DFT results

La1 Mg2 O6 Ta1 in #12 by r2SCAN meta-GGA => electron effective mass m* 0.62 mₑ
BaHN in Pnma by evGW0@r2SCAN => theoretical E_g 2.75 eV
ordered CdSe0.6Te0.4 in #160, under uniaxial strain of +0.75% in the [0001] direction by DFT (PBEsol) => E_strain 0.297 meV per atom, uniaxial tensile stress (negative in compression) 0.418 GPa
Ac1 Na2 S1 Te3 Y1 in #6 by PET-OMat-S (machine-learned potential) => bulk modulus B_0 22 GPa